Simulation summary

| Formula | Symmetry | Case | Functional | Computed energy band gap [eV] |
|---|---|---|---|---|
| ordered Sc0.5In0.5N | P4/mmm | (110)-oriented surface, film 9.2 angstroms in thickness | HSE | 0.8 |